Computed values

C₁₄H₁₆Ag₂F₆N₆O₈S₂ (C2/m, monoclinic)
functional: r2SCAN+rVV10
formation energy relative to the convex hull: 299 meV/atom
cohesive energy: 4.53 eV/atom
mass density: 2.26 g cm⁻³

ScNiRu₂Ga₄ (R-3m, rhombohedral)
functional: r2SCAN
elastic stiffness constant C11: 268 GPa
elastic stiffness constant C12: 132 GPa
elastic stiffness constant C13: 97.9 GPa
elastic stiffness constant C33: 88.6 GPa
elastic stiffness constant C44: 63.7 GPa
elastic stiffness constant C14: -44.7 GPa

LaCuTeS (R-3m, rhombohedral)
functional: r2SCAN+rVV10
mass density: 5.87 g cm⁻³

Sc₃Ru₂RhAl₃ (P-62m, hexagonal)
functional: r2SCAN
formation enthalpy: -0.7 eV/atom

Mg₄Rh₂Cu (R-3m, rhombohedral)
functional: r2SCAN
electric field gradient (EFG) V_zz at copper nuclei: 1.02 ×10²¹ V/m²
η of the EFG at Cu: 0.00
absolute value of eQV_zz/h at the copper nucleus: 5.40 MHz
Cu NQR frequency ν_NQR (highest line): 2.70 MHz

LaAgI₄ (C2/m, monoclinic)
functional: r2SCAN+rVV10 shifted to the HSE06 gap
computed onset–gap separation (E_onset − E_gap): 0.72 eV
lowest photon energy with direct absorption coefficient α_dir ≥ 10 μm⁻¹: 3.66 eV
linear absorption coefficient (direct transitions, 589 nm): 0.00 per μm
photovoltaic efficiency limit of a 0.5 μm film from direct optical transitions: 2.6 %

Ba₂Mg₄AgSn₃ (P-4m2, tetragonal), Mössbauer signal from 119Sn nuclei
functional: r2SCAN
site-averaged isomer shift δ_IS (CaSnO₃ or SnO₂ reference): 1.89 mm/s

Cr₂Rh₃Ir₃ (Pmmm, orthorhombic)
functional: r2SCAN
free-carrier plasma frequency: 7.01 eV
RMS Fermi velocity: 5.66 ×10⁵ m/s
ρ·λ: 6.01 ×10⁻¹⁶ Ω m²
lowest Drude plasma frequency: 6.57 eV
highest plasma frequency ω_p in any direction: 7.30 eV
product of bulk resistivity and mean free path (ρ_0λ) along the optimal axis: 5.57 ×10⁻¹⁶ Ω m²

IrPtZn4Si2 (P-6m2)
functional: r2SCAN
elastic stiffness constant C11: 296 GPa
elastic stiffness constant C12: 176 GPa
elastic stiffness constant C13: 59.1 GPa
elastic stiffness constant C33: 271 GPa
elastic stiffness constant C44: 41.9 GPa

PbFeIO₆ (P312, trigonal)
functional: r2SCAN
in-plane (ab) hole effective mass: 2.5 m_e
effective mass of holes in the c direction: 1.5 m_e

La₆BiO₁₂ (R-3, rhombohedral)
functional: r2SCAN
5d orbital population per La atom (occupied states): 1.1
DOS-weighted average of E − E_F over occupied La 5d states: -1.78 eV
4f orbital population per La atom (occupied states): 0.2
DOS-weighted average of E − E_F over occupied La 4f states: -0.92 eV
6s orbital population per Bi atom (occupied states): 1.0
DOS-weighted average of E − E_F over occupied Bi 6s states: -8.05 eV

Ba₄Ru₃O₁₀ (Cmce, orthorhombic)
functional: r2SCAN
electron effective mass along [100]: 9.5 m_e
electron effective mass along b: 11 m_e
effective electron mass in the c direction: 12 m_e

TbGa (Cmcm)
functional: r2SCAN
formation enthalpy: -0.8 eV/atom

Sr₂FeGa₃ (P6₃/mmc, hexagonal)
functional: r2SCAN
net spin moment: 0.0 μ_B/atom

LaNiAgGa₂ (P4/nmm, tetragonal)
functional: r2SCAN
average QTAIM charge of La: 1.52 e
average QTAIM charge of Ni: -0.74 e
average QTAIM charge of Ag: -0.46 e
average QTAIM charge of Ga: -0.16 e

LaAg2Zn (Cmcm)
functional: r2SCAN
interband part of Im ε(ω) at a photon energy of 3 eV: 5.2
interband part of Im ε(ω) at a photon energy of 5 eV: 6.5

Ir2SnSi (Pmmn)
functional: r2SCAN
electronic density of states at the Fermi level N(E_F): 0.25 per eV per atom

Cr(NH₃)₂HP₂O₇·3H₂O (P-1, triclinic)
functional: r2SCAN+U+rVV10
net spin moment: 0.0 μ_B/atom

CuMnSeS (R3m)
functional: r2SCAN
Bader volume averaged over Cu sites: 14.1 Å³
Bader volume averaged over Mn sites: 13.6 Å³
Bader volume averaged over Se sites: 28.0 Å³
Bader volume averaged over S sites: 26.7 Å³

GST225 (Cm, monoclinic)
functional: r2SCAN+rVV10
mass density: 6.14 g cm⁻³
experiment: Ge2Sb2Te5 (trigonal, P-3m1): density = 6.35 g/cm³ (single crystal, X-ray density)

La₂CdCl₈ (C2/m, monoclinic)
functional: r2SCAN+rVV10
in-plane conduction-band effective mass: 43 m_e
m*_DOS (electrons): 15 m_e
effective density of states at the conduction band edge at 300 K: 1.5e+21 per cm³
energy separation between the two lowest conduction bands: 0.00 eV
m_h: 4.0 m_e
hole effective mass parallel to the layers: 3.0 m_e

MgAg₆Sb (P4/mmm, tetragonal)
functional: r2SCAN
Bader volume averaged over Mg sites: 6.4 Å³
Bader volume averaged over Ag sites: 19.7 Å³
Bader volume averaged over Sb sites: 22.6 Å³

LaFe₂SiC (Cmcm, orthorhombic)
functional: r2SCAN
free-carrier plasma frequency: 2.17 eV
RMS Fermi velocity: 2.64 ×10⁵ m/s
ρ·λ: 29.4 ×10⁻¹⁶ Ω m²
lowest Drude plasma frequency: 1.75 eV
highest plasma frequency ω_p in any direction: 2.42 eV
product of bulk resistivity and mean free path (ρ_0λ) along the optimal axis: 24.2 ×10⁻¹⁶ Ω m²

CuS₂F (C222₁, orthorhombic)
functional: r2SCAN+rVV10
shear modulus G: 23.7 GPa
Young's modulus: 61.2 GPa
Poisson's ratio σ: 0.29
mass density: 3.87 g cm⁻³
bulk modulus of elasticity: 30.9 GPa
universal anisotropy index A^U: 5.8